Compound & Symmetry & Method & Result \\
\hline
tetragonal CdZnMg$_2$Te$_4$ & I-4 & HSE06 & hole eff. mass (directional harmonic avg.) 0.332 mₑ; excess enthalpy over a mechanical mixture of I-42d MgZnTe$_2$ and I-42d MgCdTe$_2$ 2.242 meV atom⁻¹ \\
tetragonal Bi$_2$CaSrBa$_2$ & P-4m2 & vdW-DF2 & average DOS within approximately ±0.4 eV of the Fermi level 1.084 states/eV per atom; excess enthalpy over a mechanical mixture of P4/nmm BaCaBi and P4/nmm BaSrBi 5.718 meV atom⁻¹ \\